When TiVW (space group #129) is calculated with PBEsol (remark: without LO-TO splitting), the highest Γ-point phonon frequency is 279 cm⁻¹. We ran CAM-B3LYP on sulfur incorporated on the chlorine sublattice (site 2 of 2) in rubidium chloride (space group #160) (dopant: S, 12.5%) (remark: doubtful: differences from other cells or methods may come from unequal k-meshes, smearings or other settings) and found that its maximum spin magnetic moment on a single atom is 0.516 μ_B. When the (100) surface of La3FeC3 (space group Cmcm) (8.6 Å film) is calculated with HSE06 (remark: doubtful), the vacuum work function is 2.56 eV. We ran PBEsol on a neutral tantalum-site vacancy (site 2 of 3) in Ta5WC6 (space group #12) (36-atom cell, μ_i = μ_i(pure element)) (remark: doubtful) and found that its E_form is 3.64 eV. We ran r²SCAN on carbon incorporated on the nitrogen sublattice (site 1 of 8) in TiMo3N4 (space group #156) (dopant: C, 4.17%) and found that its lattice parameter a is 2.851 angstrom, its length of lattice vector c is 22.52 angstrom, its mean distance between the dopant and its 6 nearest neighbours is 2.170 angstrom and its ΔV_atom/V_atom is 0.154 %. When NbPd6Cu (space group P4/mmm) is calculated with r2SCAN+rVV10, the density of states N(E) averaged over approximately E_F ± 0.4 eV is 0.699 states/eV per atom. We ran r²SCAN on Sb substituting for Ta (site 1 of 3) in TaSe2 (space group P-6m2) (1 in 12) (remark: doubtful: it includes the strain energy of another functional's geometry) and found that its energy of substitution is 3.73 eV. We ran r²SCAN on the (101) surface of ScTi2Fe3 (space group P4/mmm) (11.2 Å film) (remark: doubtful) and found that its magnetic moment per atom is 0.38 Bohr magnetons per atom. We ran PBEsol on a (11-20)-oriented lanthanum scandate surface (space group #187) (8.9-Å-thick slab) and found that its VBM depth below vacuum is 4.69 eV. When a (010)-oriented ScNb2O6 surface (space group #14) (7.1-Å-thick slab) is calculated with HSE06, the computed band-gap energy is 0.00 eV. We ran r2SCAN+SOC on a (001)-oriented NbMo2 surface (space group #139) (19.1-Å-thick slab) and found that its γ_surf is 3.95 J m-2. When CdIn4Sb4S (space group #160) is calculated with SevenNet-0 (machine-learned potential), the bulk modulus B_0 is 37 GPa. When B substituting for C in Ge6Si3C (space group I-4m2) (1 in 5) is calculated with SevenNet-l3i5 (machine-learned potential), the energy of substitution is -1.27 eV. When Ga5AlAs5Sb (space group #6) is calculated with vdW-DF3-opt2, the computed occupied-unoccupied gap is 0.068 eV. When a (010)-oriented Y2CuAl3 surface (space group #8) (4.4-Å-thick slab) is calculated with HSE06 (remark: doubtful), the density of states N(E) averaged over approximately E_F ± 0.2 eV is 0.502 states/eV per atom. When CsKNiCl5 (space group #44) is calculated with optPBE-vdW, the average volume per atom is 30.4 Å³ per atom. When Sr3Ga2O6 (space group I4/mmm) is calculated with HSE06, the computed band-gap energy is 2.83 eV. When BeV2O6 (space group #5) is calculated with BEEF-vdW (remark: doubtful: it includes the strain energy of another functional's geometry), the enthalpy of formation is -2.39 eV atom⁻¹. When a nanosheet of cobalt(II) selenide is calculated with LDA, the vacuum work function is 4.43 eV. We ran PBEsol on a (11-20)-oriented CsNiCl3-type rubidium cobalt trichloride surface (13.8-Å-thick slab) and found that its magnetic moment per atom is 0.60 Bohr magnetons per atom. When TiTa2Ru5Al2 (space group #123) is calculated with HSE06, the density of states N(E) averaged over approximately E_F ± 0.2 eV is 0.160 states/eV per atom. We ran MACE-MPA-0 (machine-learned potential) on calcium incorporated on the titanium sublattice in ZrTiTe4 (space group #10) (sublattice concentration 1/4) (remark: doubtful: it includes the strain energy of another functional's geometry) and found that its energy of substitution is 0.04 eV. We ran HSEsol on the (11-20) surface of SrRhZnIn (space group R3m) (8.8 Å film) and found that its density of states N(E) averaged over approximately E_F ± 0.2 eV is 0.552 states/eV per atom. When Hf substituting for Nb (site 2 of 2) in TaNb5Ir2 (space group P-4m2) (1 in 20) is calculated with r²SCAN, the energy of substitution is -0.16 eV.